First-principles data

* ThIrAl (P31m), Ru substituting for Ir (next to 3 Al and 6 Th), 1 in 9: DFT (PBEsol) electronic density of states near the Fermi level (within about 0.4 eV) 0.637 states/eV per atom
* tetragonal La-Cu-Zn-Al compound La2Cu3ZnAl4 (P-4m2), neutral Al-on-La antisite defect (Al_La), 30 atoms/cell: hybrid DFT (HSE06) electronic density of states near the Fermi level (within about 0.4 eV) 0.382 states/eV per atom
* monoclinic scandium hafnium telluride (ScHfTe4) (P2/m), Zr replacing Hf (Zr_Hf), 1-in-4 replacement: optB88-vdW electronic density of states near the Fermi level (within about 0.4 eV) 0.409 states/eV per atom
* TaAl2 (Pnma), neutral Al vacancy (site 1 of 2), 24-atom cell: DFT (LDA) electronic density of states near the Fermi level (within about 0.4 eV) 0.385 states/eV per atom
* monoclinic scandium zirconium phosphide (Sc5ZrP6) (C2/m), neutral P monovacancy (V_P) (site 2 of 2), 36 atoms/cell: DFT (r2SCAN) electronic density of states near the Fermi level (within about 0.4 eV) 0.262 states/eV per atom
* tetragonal La4GeAs2 (I-42d): r²SCAN+SOC electronic density of states near the Fermi level (within about 0.4 eV) 0.805 states/eV per atom
* SrIr2GaSn (P4/nmm), neutral Ir vacancy (4-fold site), 30-atom cell: BEEF-vdW electronic density of states near the Fermi level (within about 0.4 eV) 0.505 states/eV per atom
* orthorhombic Hf-Ru-Ni-Zn compound HfRuNiZn (Pmmm), Ti replacing Hf (Ti_Hf), dopant: Ti, 12.5%: DFT (LDA) electronic density of states near the Fermi level (within about 0.4 eV) 0.283 states/eV per atom
* rhombohedral Mg-Sc-Au-Al compound MgScAu4Al2 (R-3m), neutral Au-on-Sc antisite defect (Au_Sc), 32 atoms/cell: DFT (PBEsol) electronic density of states near the Fermi level (within about 0.4 eV) 0.333 states/eV per atom
* tetragonal Sc-Pt-Pd-Zn compound ScPtPdZn (I-4m2): DFT (PBEsol) electronic density of states near the Fermi level (within about 0.4 eV) 0.382 states/eV per atom
* Sc2FeAu (P4/mmm), neutral Sc-on-Fe antisite, 32-atom cell: hybrid DFT (HSE06) electronic density of states near the Fermi level (within about 0.4 eV) 0.401 states/eV per atom
* rhombohedral Ga5N4As (R3m), neutral O interstitial (O_i), 30 atoms/cell: DFT (LDA) electronic density of states near the Fermi level (within about 0.4 eV) 0.054 states/eV per atom
* tetragonal Pt-Au compound PtAu2 (I4/mmm), Fe replacing Pt (Fe_Pt), 1-in-9 replacement: BLYP (remark: doubtful) electronic density of states near the Fermi level (within about 0.4 eV) 0.515 states/eV per atom, total spin magnetic moment of the cell 3.631 μ_B
* In3Se4 (R-3m), Ag substituting for In (3-fold site), 1 in 12: DFT (LDA) electronic density of states near the Fermi level (within about 0.4 eV) 0.196 states/eV per atom
* cubic hafnium ruthenium carbide (HfRu3C) (Pm-3m), Sc replacing Hf (Sc_Hf), 1-in-8 replacement: DFT (PBEsol) electronic density of states near the Fermi level (within about 0.4 eV) 0.330 states/eV per atom
* NbWO5 (C2/c): DFT (r2SCAN) electronic density of states near the Fermi level (within about 0.4 eV) 0.446 states/eV per atom